Simulation summary

Q: What does Boltzmann equation in the hybrid HSE06, with Zn's mass set to 45 give for ilmenite-type ZnSnO3 (R-3) (temperature: 300, mass of: Zn, mass: 45.0)?
A: The wave-like tunneling fraction of κ_L at 300 K from the HSE06 Boltzmann transport equation with one element's atomic mass altered is 5.47 %, the proportion of heat-carrying phonon scattering due to 4-phonon interactions at 300 K (Peierls-Boltzmann equation, HSE06 hybrid functional, one element assigned a different mass) is 12.8 %, the phonon mean free path at 50% cumulative lattice thermal conductivity at 300 K (BTE, HSE06, one element's mass changed) is 41.1 nm, the κ_lat(300 K) along the a axis from the BTE with HSE06 force constants and mass substitution on one element is 7.71 W/m-K, the b-axis lattice thermal conductivity κ_lat at 300 K with mass substitution on one element (HSE06, phonon BTE) is 7.71 W/m-K and the κ_lat,c (300 K, BTE, HSE06, mass substitution on one element) is 5.47 W/m-K.

Q: What does Boltzmann equation in the hybrid HSE06, with Cd's mass set to 200.6 give for CdAl4As4S (R3m) (temperature: 300, mass of: Cd, mass: 200.6)?
A: The wave-like tunneling fraction of κ_L at 300 K from the HSE06 Boltzmann transport equation with one element's atomic mass altered is 0.00 %, the proportion of heat-carrying phonon scattering due to 4-phonon interactions at 300 K (Peierls-Boltzmann equation, HSE06 hybrid functional, one element assigned a different mass) is 13.0 %, the phonon mean free path at 50% cumulative lattice thermal conductivity at 300 K (BTE, HSE06, one element's mass changed) is 73.8 nm, the κ_lat(300 K) along the a axis from the BTE with HSE06 force constants and mass substitution on one element is 23.19 W/m-K, the b-axis lattice thermal conductivity κ_lat at 300 K with mass substitution on one element (HSE06, phonon BTE) is 23.19 W/m-K and the κ_lat,c (300 K, BTE, HSE06, mass substitution on one element) is 5.27 W/m-K.

Q: What does Boltzmann equation in the hybrid HSE06, with Y's mass set to 169 give for pyrochlore Y2Ge2O7 (Fd-3m) (temperature: 300, mass of: Y, mass: 169.0)?
A: The wave-like tunneling fraction of κ_L at 300 K from the HSE06 Boltzmann transport equation with one element's atomic mass altered is 10.02 %, the proportion of heat-carrying phonon scattering due to 4-phonon interactions at 300 K (Peierls-Boltzmann equation, HSE06 hybrid functional, one element assigned a different mass) is 11.4 %, the phonon mean free path at 50% cumulative lattice thermal conductivity at 300 K (BTE, HSE06, one element's mass changed) is 51.6 nm, the κ_lat(300 K) along the a axis from the BTE with HSE06 force constants and mass substitution on one element is 5.91 W/m-K, the b-axis lattice thermal conductivity κ_lat at 300 K with mass substitution on one element (HSE06, phonon BTE) is 5.91 W/m-K and the κ_lat,c (300 K, BTE, HSE06, mass substitution on one element) is 5.91 W/m-K.

Task: estimate the Boltzmann equation in the hybrid HSE06, with Si's mass set to 72.6 result for Zn2SnSiP4 (I-4) (temperature: 300, mass of: Si, mass: 72.6).
Answer: wave-like tunneling fraction of κ_L at 300 K from the HSE06 Boltzmann transport equation with one element's atomic mass altered 0.26 %, proportion of heat-carrying phonon scattering due to 4-phonon interactions at 300 K (Peierls-Boltzmann equation, HSE06 hybrid functional, one element assigned a different mass) 8.5 %, phonon mean free path at 50% cumulative lattice thermal conductivity at 300 K (BTE, HSE06, one element's mass changed) 481.4 nm, κ_lat(300 K) along the a axis from the BTE with HSE06 force constants and mass substitution on one element 33.02 W/m-K, b-axis lattice thermal conductivity κ_lat at 300 K with mass substitution on one element (HSE06, phonon BTE) 33.02 W/m-K and κ_lat,c (300 K, BTE, HSE06, mass substitution on one element) 31.68 W/m-K

Task: estimate the Boltzmann equation in the hybrid HSE06, with Li's mass set to 1 result for LiSbO₃ (Pnna) (temperature: 300, mass of: Li, mass: 1.0).
Answer: wave-like tunneling fraction of κ_L at 300 K from the HSE06 Boltzmann transport equation with one element's atomic mass altered 5.64 %, proportion of heat-carrying phonon scattering due to 4-phonon interactions at 300 K (Peierls-Boltzmann equation, HSE06 hybrid functional, one element assigned a different mass) 18.4 %, phonon mean free path at 50% cumulative lattice thermal conductivity at 300 K (BTE, HSE06, one element's mass changed) 54.1 nm, κ_lat(300 K) along the a axis from the BTE with HSE06 force constants and mass substitution on one element 7.46 W/m-K, b-axis lattice thermal conductivity κ_lat at 300 K with mass substitution on one element (HSE06, phonon BTE) 7.65 W/m-K and κ_lat,c (300 K, BTE, HSE06, mass substitution on one element) 8.89 W/m-K

Q: What does Boltzmann equation in the hybrid HSE06, with Ag's mass set to 23 give for AgZn₂AlS₄ (I4̄2m) (temperature: 300, mass of: Ag, mass: 23.0)?
A: The wave-like tunneling fraction of κ_L at 300 K from the HSE06 Boltzmann transport equation with one element's atomic mass altered is 1.77 %, the proportion of heat-carrying phonon scattering due to 4-phonon interactions at 300 K (Peierls-Boltzmann equation, HSE06 hybrid functional, one element assigned a different mass) is 14.1 %, the phonon mean free path at 50% cumulative lattice thermal conductivity at 300 K (BTE, HSE06, one element's mass changed) is 157.1 nm, the κ_lat(300 K) along the a axis from the BTE with HSE06 force constants and mass substitution on one element is 8.80 W/m-K, the b-axis lattice thermal conductivity κ_lat at 300 K with mass substitution on one element (HSE06, phonon BTE) is 8.80 W/m-K and the κ_lat,c (300 K, BTE, HSE06, mass substitution on one element) is 7.82 W/m-K.

Task: estimate the Boltzmann equation in the hybrid HSE06, with Li's mass set to 107.9 result for Li₂MgGeS₄ (I4̄) (temperature: 300, mass of: Li, mass: 107.9).
Answer: wave-like tunneling fraction of κ_L at 300 K from the HSE06 Boltzmann transport equation with one element's atomic mass altered 3.00 %, proportion of heat-carrying phonon scattering due to 4-phonon interactions at 300 K (Peierls-Boltzmann equation, HSE06 hybrid functional, one element assigned a different mass) 11.0 %, phonon mean free path at 50% cumulative lattice thermal conductivity at 300 K (BTE, HSE06, one element's mass changed) 131.4 nm, κ_lat(300 K) along the a axis from the BTE with HSE06 force constants and mass substitution on one element 3.26 W/m-K, b-axis lattice thermal conductivity κ_lat at 300 K with mass substitution on one element (HSE06, phonon BTE) 3.26 W/m-K and κ_lat,c (300 K, BTE, HSE06, mass substitution on one element) 3.61 W/m-K

Q: What does Boltzmann equation in the hybrid HSE06, with Lu's mass set to 88.9 give for Lu₂BeO₄ (Pnma) (temperature: 300, mass of: Lu, mass: 88.9)?
A: The wave-like tunneling fraction of κ_L at 300 K from the HSE06 Boltzmann transport equation with one element's atomic mass altered is 19.36 %, the proportion of heat-carrying phonon scattering due to 4-phonon interactions at 300 K (Peierls-Boltzmann equation, HSE06 hybrid functional, one element assigned a different mass) is 14.1 %, the phonon mean free path at 50% cumulative lattice thermal conductivity at 300 K (BTE, HSE06, one element's mass changed) is 8.4 nm, the κ_lat(300 K) along the a axis from the BTE with HSE06 force constants and mass substitution on one element is 2.80 W/m-K, the b-axis lattice thermal conductivity κ_lat at 300 K with mass substitution on one element (HSE06, phonon BTE) is 3.68 W/m-K and the κ_lat,c (300 K, BTE, HSE06, mass substitution on one element) is 2.58 W/m-K.

Q: What does Boltzmann equation in the hybrid HSE06, with Ga's mass set to 114.8 give for LuGaO3 (P63cm) (temperature: 300, mass of: Ga, mass: 114.8)?
A: The wave-like tunneling fraction of κ_L at 300 K from the HSE06 Boltzmann transport equation with one element's atomic mass altered is 5.00 %, the proportion of heat-carrying phonon scattering due to 4-phonon interactions at 300 K (Peierls-Boltzmann equation, HSE06 hybrid functional, one element assigned a different mass) is 3.0 %, the phonon mean free path at 50% cumulative lattice thermal conductivity at 300 K (BTE, HSE06, one element's mass changed) is 133.1 nm, the κ_lat(300 K) along the a axis from the BTE with HSE06 force constants and mass substitution on one element is 12.06 W/m-K, the b-axis lattice thermal conductivity κ_lat at 300 K with mass substitution on one element (HSE06, phonon BTE) is 12.06 W/m-K and the κ_lat,c (300 K, BTE, HSE06, mass substitution on one element) is 15.44 W/m-K.

Task: estimate the Boltzmann equation in the hybrid HSE06, with Al's mass set to 69.7 result for CuAlTe2 (I-42d) (temperature: 300, mass of: Al, mass: 69.7).
Answer: wave-like tunneling fraction of κ_L at 300 K from the HSE06 Boltzmann transport equation with one element's atomic mass altered 1.24 %, proportion of heat-carrying phonon scattering due to 4-phonon interactions at 300 K (Peierls-Boltzmann equation, HSE06 hybrid functional, one element assigned a different mass) 16.5 %, phonon mean free path at 50% cumulative lattice thermal conductivity at 300 K (BTE, HSE06, one element's mass changed) 164.7 nm, κ_lat(300 K) along the a axis from the BTE with HSE06 force constants and mass substitution on one element 9.04 W/m-K, b-axis lattice thermal conductivity κ_lat at 300 K with mass substitution on one element (HSE06, phonon BTE) 9.04 W/m-K and κ_lat,c (300 K, BTE, HSE06, mass substitution on one element) 9.47 W/m-K

Q: What does Boltzmann equation in the hybrid HSE06, with B's mass set to 114.8 give for CuHg₂BS₄ (I4̄) (temperature: 300, mass of: B, mass: 114.8)?
A: The wave-like tunneling fraction of κ_L at 300 K from the HSE06 Boltzmann transport equation with one element's atomic mass altered is 9.96 %, the proportion of heat-carrying phonon scattering due to 4-phonon interactions at 300 K (Peierls-Boltzmann equation, HSE06 hybrid functional, one element assigned a different mass) is 25.4 %, the phonon mean free path at 50% cumulative lattice thermal conductivity at 300 K (BTE, HSE06, one element's mass changed) is 44.9 nm, the κ_lat(300 K) along the a axis from the BTE with HSE06 force constants and mass substitution on one element is 1.27 W/m-K, the b-axis lattice thermal conductivity κ_lat at 300 K with mass substitution on one element (HSE06, phonon BTE) is 1.27 W/m-K and the κ_lat,c (300 K, BTE, HSE06, mass substitution on one element) is 1.02 W/m-K.

Q: What does Boltzmann equation in the hybrid HSE06, with Ca's mass set to 87.6 give for post-perovskite CaPtO₃ (temperature: 300, mass of: Ca, mass: 87.6)?
A: The wave-like tunneling fraction of κ_L at 300 K from the HSE06 Boltzmann transport equation with one element's atomic mass altered is 0.71 %, the proportion of heat-carrying phonon scattering due to 4-phonon interactions at 300 K (Peierls-Boltzmann equation, HSE06 hybrid functional, one element assigned a different mass) is 6.4 %, the phonon mean free path at 50% cumulative lattice thermal conductivity at 300 K (BTE, HSE06, one element's mass changed) is 40.3 nm, the κ_lat(300 K) along the a axis from the BTE with HSE06 force constants and mass substitution on one element is 44.27 W/m-K, the b-axis lattice thermal conductivity κ_lat at 300 K with mass substitution on one element (HSE06, phonon BTE) is 10.63 W/m-K and the κ_lat,c (300 K, BTE, HSE06, mass substitution on one element) is 20.83 W/m-K.

Task: estimate the Boltzmann equation in the hybrid HSE06, with As's mass set to 31 result for Cd2Sn2AsP3 (C2) (temperature: 300, mass of: As, mass: 31.0).
Answer: wave-like tunneling fraction of κ_L at 300 K from the HSE06 Boltzmann transport equation with one element's atomic mass altered 0.33 %, proportion of heat-carrying phonon scattering due to 4-phonon interactions at 300 K (Peierls-Boltzmann equation, HSE06 hybrid functional, one element assigned a different mass) 16.3 %, phonon mean free path at 50% cumulative lattice thermal conductivity at 300 K (BTE, HSE06, one element's mass changed) 328.4 nm, κ_lat(300 K) along the a axis from the BTE with HSE06 force constants and mass substitution on one element 17.88 W/m-K, b-axis lattice thermal conductivity κ_lat at 300 K with mass substitution on one element (HSE06, phonon BTE) 15.65 W/m-K and κ_lat,c (300 K, BTE, HSE06, mass substitution on one element) 17.08 W/m-K

Task: estimate the Boltzmann equation in the hybrid HSE06, with Mg's mass set to 200.6 result for ordered Mg₀.₂Hg₀.₈Te (I4̄) (temperature: 300, mass of: Mg, mass: 200.6).
Answer: wave-like tunneling fraction of κ_L at 300 K from the HSE06 Boltzmann transport equation with one element's atomic mass altered 7.51 %, proportion of heat-carrying phonon scattering due to 4-phonon interactions at 300 K (Peierls-Boltzmann equation, HSE06 hybrid functional, one element assigned a different mass) 37.8 %, phonon mean free path at 50% cumulative lattice thermal conductivity at 300 K (BTE, HSE06, one element's mass changed) 72.2 nm, κ_lat(300 K) along the a axis from the BTE with HSE06 force constants and mass substitution on one element 1.25 W/m-K, b-axis lattice thermal conductivity κ_lat at 300 K with mass substitution on one element (HSE06, phonon BTE) 1.25 W/m-K and κ_lat,c (300 K, BTE, HSE06, mass substitution on one element) 1.17 W/m-K

Q: What does Boltzmann equation in the hybrid HSE06, with Zn's mass set to 30 give for Zn2GeS4 (I-42m) (temperature: 300, mass of: Zn, mass: 30.0)?
A: The wave-like tunneling fraction of κ_L at 300 K from the HSE06 Boltzmann transport equation with one element's atomic mass altered is 0.70 %, the proportion of heat-carrying phonon scattering due to 4-phonon interactions at 300 K (Peierls-Boltzmann equation, HSE06 hybrid functional, one element assigned a different mass) is 8.4 %, the phonon mean free path at 50% cumulative lattice thermal conductivity at 300 K (BTE, HSE06, one element's mass changed) is 119.2 nm, the κ_lat(300 K) along the a axis from the BTE with HSE06 force constants and mass substitution on one element is 10.51 W/m-K, the b-axis lattice thermal conductivity κ_lat at 300 K with mass substitution on one element (HSE06, phonon BTE) is 10.51 W/m-K and the κ_lat,c (300 K, BTE, HSE06, mass substitution on one element) is 18.93 W/m-K.

Task: estimate the Boltzmann equation in the hybrid HSE06, with Mg's mass set to 112.4 result for ordered Mg₀.₂Cd₀.₈S (I4̄) (temperature: 300, mass of: Mg, mass: 112.4).
Answer: wave-like tunneling fraction of κ_L at 300 K from the HSE06 Boltzmann transport equation with one element's atomic mass altered 0.87 %, proportion of heat-carrying phonon scattering due to 4-phonon interactions at 300 K (Peierls-Boltzmann equation, HSE06 hybrid functional, one element assigned a different mass) 24.1 %, phonon mean free path at 50% cumulative lattice thermal conductivity at 300 K (BTE, HSE06, one element's mass changed) 255.5 nm, κ_lat(300 K) along the a axis from the BTE with HSE06 force constants and mass substitution on one element 16.32 W/m-K, b-axis lattice thermal conductivity κ_lat at 300 K with mass substitution on one element (HSE06, phonon BTE) 16.32 W/m-K and κ_lat,c (300 K, BTE, HSE06, mass substitution on one element) 14.35 W/m-K

Task: estimate the Boltzmann equation in the hybrid HSE06, with Zn's mass set to 40.1 result for ZnSn(BO₃)₂ (R3̄) (temperature: 300, mass of: Zn, mass: 40.1).
Answer: wave-like tunneling fraction of κ_L at 300 K from the HSE06 Boltzmann transport equation with one element's atomic mass altered 3.08 %, proportion of heat-carrying phonon scattering due to 4-phonon interactions at 300 K (Peierls-Boltzmann equation, HSE06 hybrid functional, one element assigned a different mass) 5.8 %, phonon mean free path at 50% cumulative lattice thermal conductivity at 300 K (BTE, HSE06, one element's mass changed) 35.3 nm, κ_lat(300 K) along the a axis from the BTE with HSE06 force constants and mass substitution on one element 10.56 W/m-K, b-axis lattice thermal conductivity κ_lat at 300 K with mass substitution on one element (HSE06, phonon BTE) 10.56 W/m-K and κ_lat,c (300 K, BTE, HSE06, mass substitution on one element) 7.13 W/m-K

Task: estimate the Boltzmann equation in the hybrid HSE06, with Ca's mass set to 207 result for CaSc₂Te₄ (P2/m) (temperature: 300, mass of: Ca, mass: 207.0).
Answer: wave-like tunneling fraction of κ_L at 300 K from the HSE06 Boltzmann transport equation with one element's atomic mass altered 3.76 %, proportion of heat-carrying phonon scattering due to 4-phonon interactions at 300 K (Peierls-Boltzmann equation, HSE06 hybrid functional, one element assigned a different mass) 6.7 %, phonon mean free path at 50% cumulative lattice thermal conductivity at 300 K (BTE, HSE06, one element's mass changed) 22.9 nm, κ_lat(300 K) along the a axis from the BTE with HSE06 force constants and mass substitution on one element 2.41 W/m-K, b-axis lattice thermal conductivity κ_lat at 300 K with mass substitution on one element (HSE06, phonon BTE) 2.81 W/m-K and κ_lat,c (300 K, BTE, HSE06, mass substitution on one element) 1.63 W/m-K

Task: estimate the Boltzmann equation in the hybrid HSE06, with S's mass set to 79 result for Mg3Se2S (P-3m1) (temperature: 300, mass of: S, mass: 79.0).
Answer: wave-like tunneling fraction of κ_L at 300 K from the HSE06 Boltzmann transport equation with one element's atomic mass altered 4.78 %, proportion of heat-carrying phonon scattering due to 4-phonon interactions at 300 K (Peierls-Boltzmann equation, HSE06 hybrid functional, one element assigned a different mass) 12.3 %, phonon mean free path at 50% cumulative lattice thermal conductivity at 300 K (BTE, HSE06, one element's mass changed) 19.1 nm, κ_lat(300 K) along the a axis from the BTE with HSE06 force constants and mass substitution on one element 5.27 W/m-K, b-axis lattice thermal conductivity κ_lat at 300 K with mass substitution on one element (HSE06, phonon BTE) 5.27 W/m-K and κ_lat,c (300 K, BTE, HSE06, mass substitution on one element) 6.18 W/m-K

Q: What does Boltzmann equation in the hybrid HSE06, with Pb's mass set to 87.6 give for PbSn(BO₃)₂ (R3̄) (temperature: 300, mass of: Pb, mass: 87.6)?
A: The wave-like tunneling fraction of κ_L at 300 K from the HSE06 Boltzmann transport equation with one element's atomic mass altered is 5.60 %, the proportion of heat-carrying phonon scattering due to 4-phonon interactions at 300 K (Peierls-Boltzmann equation, HSE06 hybrid functional, one element assigned a different mass) is 11.1 %, the phonon mean free path at 50% cumulative lattice thermal conductivity at 300 K (BTE, HSE06, one element's mass changed) is 30.4 nm, the κ_lat(300 K) along the a axis from the BTE with HSE06 force constants and mass substitution on one element is 5.87 W/m-K, the b-axis lattice thermal conductivity κ_lat at 300 K with mass substitution on one element (HSE06, phonon BTE) is 5.87 W/m-K and the κ_lat,c (300 K, BTE, HSE06, mass substitution on one element) is 3.17 W/m-K.

Q: What does Boltzmann equation in the hybrid HSE06, with Na's mass set to 6.9 give for Na₂BaGeO₄ (I4̄2m) (temperature: 300, mass of: Na, mass: 6.9)?
A: The wave-like tunneling fraction of κ_L at 300 K from the HSE06 Boltzmann transport equation with one element's atomic mass altered is 12.42 %, the proportion of heat-carrying phonon scattering due to 4-phonon interactions at 300 K (Peierls-Boltzmann equation, HSE06 hybrid functional, one element assigned a different mass) is 14.4 %, the phonon mean free path at 50% cumulative lattice thermal conductivity at 300 K (BTE, HSE06, one element's mass changed) is 4.0 nm, the κ_lat(300 K) along the a axis from the BTE with HSE06 force constants and mass substitution on one element is 2.57 W/m-K, the b-axis lattice thermal conductivity κ_lat at 300 K with mass substitution on one element (HSE06, phonon BTE) is 2.57 W/m-K and the κ_lat,c (300 K, BTE, HSE06, mass substitution on one element) is 2.17 W/m-K.

Task: estimate the Boltzmann equation in the hybrid HSE06, with Al's mass set to 69.7 result for Al₂SnTe (I4̄2d) (temperature: 300, mass of: Al, mass: 69.7).
Answer: wave-like tunneling fraction of κ_L at 300 K from the HSE06 Boltzmann transport equation with one element's atomic mass altered 1.00 %, proportion of heat-carrying phonon scattering due to 4-phonon interactions at 300 K (Peierls-Boltzmann equation, HSE06 hybrid functional, one element assigned a different mass) 12.0 %, phonon mean free path at 50% cumulative lattice thermal conductivity at 300 K (BTE, HSE06, one element's mass changed) 207.9 nm, κ_lat(300 K) along the a axis from the BTE with HSE06 force constants and mass substitution on one element 12.33 W/m-K, b-axis lattice thermal conductivity κ_lat at 300 K with mass substitution on one element (HSE06, phonon BTE) 12.33 W/m-K and κ_lat,c (300 K, BTE, HSE06, mass substitution on one element) 11.05 W/m-K

Q: What does Boltzmann equation in the hybrid HSE06, with Sn's mass set to 91.2 give for CaSn(BO₃)₂ (R3̄) (temperature: 300, mass of: Sn, mass: 91.2)?
A: The wave-like tunneling fraction of κ_L at 300 K from the HSE06 Boltzmann transport equation with one element's atomic mass altered is 2.29 %, the proportion of heat-carrying phonon scattering due to 4-phonon interactions at 300 K (Peierls-Boltzmann equation, HSE06 hybrid functional, one element assigned a different mass) is 4.3 %, the phonon mean free path at 50% cumulative lattice thermal conductivity at 300 K (BTE, HSE06, one element's mass changed) is 42.5 nm, the κ_lat(300 K) along the a axis from the BTE with HSE06 force constants and mass substitution on one element is 13.19 W/m-K, the b-axis lattice thermal conductivity κ_lat at 300 K with mass substitution on one element (HSE06, phonon BTE) is 13.19 W/m-K and the κ_lat,c (300 K, BTE, HSE06, mass substitution on one element) is 7.56 W/m-K.

Q: What does Boltzmann equation in the hybrid HSE06, with Li's mass set to 60 give for LiGe₂N₃ (Cmc2₁) (temperature: 300, mass of: Li, mass: 60.0)?
A: The wave-like tunneling fraction of κ_L at 300 K from the HSE06 Boltzmann transport equation with one element's atomic mass altered is 0.84 %, the proportion of heat-carrying phonon scattering due to 4-phonon interactions at 300 K (Peierls-Boltzmann equation, HSE06 hybrid functional, one element assigned a different mass) is 5.8 %, the phonon mean free path at 50% cumulative lattice thermal conductivity at 300 K (BTE, HSE06, one element's mass changed) is 200.1 nm, the κ_lat(300 K) along the a axis from the BTE with HSE06 force constants and mass substitution on one element is 20.00 W/m-K, the b-axis lattice thermal conductivity κ_lat at 300 K with mass substitution on one element (HSE06, phonon BTE) is 23.91 W/m-K and the κ_lat,c (300 K, BTE, HSE06, mass substitution on one element) is 28.70 W/m-K.

Task: estimate the Boltzmann equation in the hybrid HSE06, with Bi's mass set to 70 result for BiGa2S4 (P4/nnc) (temperature: 300, mass of: Bi, mass: 70.0).
Answer: wave-like tunneling fraction of κ_L at 300 K from the HSE06 Boltzmann transport equation with one element's atomic mass altered 5.62 %, proportion of heat-carrying phonon scattering due to 4-phonon interactions at 300 K (Peierls-Boltzmann equation, HSE06 hybrid functional, one element assigned a different mass) 8.8 %, phonon mean free path at 50% cumulative lattice thermal conductivity at 300 K (BTE, HSE06, one element's mass changed) 60.0 nm, κ_lat(300 K) along the a axis from the BTE with HSE06 force constants and mass substitution on one element 3.73 W/m-K, b-axis lattice thermal conductivity κ_lat at 300 K with mass substitution on one element (HSE06, phonon BTE) 3.73 W/m-K and κ_lat,c (300 K, BTE, HSE06, mass substitution on one element) 6.66 W/m-K

Task: estimate the Boltzmann equation in the hybrid HSE06, with O's mass set to 1 result for zincblende MgO (temperature: 300, mass of: O, mass: 1.0).
Answer: wave-like tunneling fraction of κ_L at 300 K from the HSE06 Boltzmann transport equation with one element's atomic mass altered 1.00 %, proportion of heat-carrying phonon scattering due to 4-phonon interactions at 300 K (Peierls-Boltzmann equation, HSE06 hybrid functional, one element assigned a different mass) 1.0 %, phonon mean free path at 50% cumulative lattice thermal conductivity at 300 K (BTE, HSE06, one element's mass changed) 96.1 nm, κ_lat(300 K) along the a axis from the BTE with HSE06 force constants and mass substitution on one element 166.31 W/m-K, b-axis lattice thermal conductivity κ_lat at 300 K with mass substitution on one element (HSE06, phonon BTE) 166.31 W/m-K and κ_lat,c (300 K, BTE, HSE06, mass substitution on one element) 166.31 W/m-K